crystal	symmetry	case	theory	remark	result	experiment
MgAgZn	I4mm	-	LDA	-	density of states within about 0.2 eV of the Fermi level 0.247 states/eV per atom; mean Fermi velocity 11.50 10⁵ m/s	-
PbTiO₃	R3m	on the lattice of PbHfO3	r²SCAN	-	static dielectric constant 77.2	unstrained PbTiO3 (tetragonal perovskite, P4mm): static permittivity 200 (298 K)
AsOF	P-1	at 8 GPa	HSE06+D3	-	calculated smallest direct gap 5.070 eV	-
Zr₄Ti₄SiGe₃	I4mm	-	HISS	-	volume 17.8 Å³ per atom	-
LiYS₂	I4₁/amd	+0.8% biaxial strain in the (001) plane	mBEEF	-	calculated smallest direct gap 2.773 eV	-
Zn₂InNO₂	Cmc2₁	-	sX-LDA	-	calculated band gap 1.52 eV	-
ZrS₂	P6₃mc	-3% biaxial strain in the (0001) plane	rev-vdW-DF2	-	lowest optical phonon at the zone centre (negative if imaginary) 23.02 cm⁻¹	-
YIn₂GaN₄	P4̄2m	-	optB86b-vdW	-	volume 15.2 Å³ per atom	-
Mn₂GaBi₃	P4̄m2	-	PET-OMat-S (machine-learned potential)	-	elastic constant C44 1.79 GPa; Poisson's ratio (Hill average) 0.438; longitudinal speed of sound in a polycrystal 2.670 km/s; transverse speed of sound in a polycrystal 0.890 km/s; elastic Debye temperature 106.3 K	-
Ba₂CuO₂I	R3̄m	-	PBEsol	-	shear modulus (Hill average) 14.68 GPa; Young's modulus (Hill average) 39.60 GPa; elastic constant C11 68.23 GPa; elastic constant C12 36.51 GPa; elastic constant C13 29.32 GPa	-
Si₃CGe₂	I4̄m2	-	GFN1-xTB (tight binding)	-	density of states within about 0.2 eV of the Fermi level 0.055 states/eV per atom	-
BaAg₂SnS₃Se	P1	-	GW (G0W0@r2SCAN)	-	calculated band gap 1.46 eV	-
Si₃GeSn₂	P3m1	-2.25% biaxial strain in the (0001) plane, other dimensions held	MACE-MPA-0 (machine-learned potential)	-	energy relative to the unstrained cell 13.27 meV/atom; mean in-plane stress, positive in tension -3.891 GPa	-
Ca2PtP	Amm2	-	LDA	-	density of states within about 0.2 eV of the Fermi level 0.565 states/eV per atom; mean Fermi velocity 2.991 10⁵ m/s	-
BaPtGa	P6₃/mmc	-	MS2	-	formation energy -0.68 eV per atom	-
Ru₂CuAl₃	P2/m	-	MACE-MPA-0 (machine-learned potential)	-	volume 13.4 Å³ per atom	-
CaMgSbCl	R3̄m	on the lattice of CaMgAsCl	vdW-DF3-opt1	-	calculated smallest direct gap 1.979 eV	-
RuPt	P4/mmm	-	vdW-DF3-opt2	-	lowest optical phonon at the zone centre (negative if imaginary) 161.0 cm⁻¹	-
Sc₃Zr₃Ru₃CuPt₂	Imm2	-	PBEsol	-	density of states within about 0.4 eV of the Fermi level 0.606 states/eV per atom; shear modulus (Hill average) 46.65 GPa; Young's modulus (Hill average) 127.9 GPa; highest zone-centre vibration of the computed cell 273.5 cm⁻¹; energy of mixing from ScZrRuPt and ScZrRuCu in the F-43m structure -12.64 meV/atom; Poisson's ratio (Hill average) 0.370	-
CuIn₄AlTe₈	P4̄2m	-	LDA	without LO-TO splitting	highest zone-center phonon 314 cm⁻¹	-
La₂Y₂O₄TeSe	Amm2	-	r²SCAN	-	hole mass (harmonic mean over directions) 0.587 m_e; highest zone-centre vibration of the computed cell 576.1 cm⁻¹; energy of mixing from LaYO2Te and LaYO2Se in the I4mm structure 6.692 meV/atom	-
Au₄Ni₃	I4/mmm	-	EAM (force field)	-	lowest optical phonon at the zone centre (negative if imaginary) 49.58 cm⁻¹	-
BeTe	P4₂/mnm	-	HSE06	-	calculated smallest direct gap 2.957 eV	BeTe (F-43m): smallest direct gap 4.2 eV
InAl₂As₃	Imm2	at 1 GPa	PET-OMat-S+D3(BJ) (machine-learned potential)	-	mean lattice thermal conductivity at 300 K 20.84 W/(m K); mean lattice thermal conductivity at 300 K with a single isotope of each element 20.87 W/(m K)	-
Ge₃C	P3m1	-	PET-MAD-S 1.6 (machine-learned potential)	-	lowest optical phonon at the zone centre (negative if imaginary) 92.33 cm⁻¹	-
IrRuNi₂Si₂	P4mm	-	PET-OMat-S (machine-learned potential)	-	highest zone-centre vibration of the computed cell 445.2 cm⁻¹	-
MgInCu	P4/nmm	-	PET-MAD-S 1.6 (machine-learned potential)	-	formation energy -0.05 eV per atom	-
Pb₃S₂Se	C2/c	-	HSE06	-	calculated smallest direct gap 0.875 eV	-
MgCdZn₂Se₄	R3m	-	MACE-MPA-0 (machine-learned potential)	-	bulk modulus 48 GPa	-
Mn₂CoSn₃	Cmmm	-	PBEsol	-	longitudinal speed of sound in a polycrystal 4.970 km/s; transverse speed of sound in a polycrystal 2.713 km/s; elastic Debye temperature 347.1 K	-
B₂CS	I4̄2d	-	r²SCAN	-	volume 8.8 Å³ per atom	-
Tl₃TaSe₄	I4̄3m	-	LDA	-	formation energy -0.52 eV per atom	-